According to DFT-PBEsol, B4 V1 W1 (No. 47) (ε_[100] = +1%, uniaxial) has a mean atomic volume of 8.2 Å³/atom.

At the DFT-PBEsol level, Ge2 O8 Ta1 Y1 (No. 119) shows a mean atomic volume of 11.9 Å³/atom.

At the DFT-PBEsol level, Br4 Cs1 F2 Tl1 V1 (No. 119) shows a formation energy of -1.71 eV atom⁻¹.

At the PBE0 level, La4 O8 Pd1 (No. 65) shows a calculated minimum direct band gap of 3.504 eV.

At the MACE-MPA-0 (machine-learned potential) level, Ge3 Sn1 Te4 (No. 47) (pressure: 0.5 GPa) shows a mean atomic volume of 28.2 Å³/atom.

According to PBEsol0, Al1 As4 Ga6 P3 (No. 44) has a calculated minimum direct band gap of 2.529 eV.

At the DFT (LDA) level, Mn2Al3Ga3 (P2/m) shows a magnetic moment of 0.40 μB per atom.

At the DFT-PBEsol level, lanthanum lutetium oxide (No. 74) shows a hole effective mass mh* harmonically averaged over directions of 0.943 m0, a polycrystalline shear modulus in the Voigt-Reuss-Hill approximation of 66.39 GPa, an aggregate Young's modulus Y (VRH) of 173.1 GPa, a Poisson's ratio (Hill) of 0.304 and an aggregate compressional wave velocity VP of 5.339 km/s.